Simulation summary

ordered Au₂Si₀.₅Ge₀.₅O₃ (P1) by SCAN (remark: doubtful: it includes the strain energy of another functional's geometry) → mixing energy relative to Au₂GeO₃ and Au₂SiO₃ in the Cc structure 3.460 meV atom⁻¹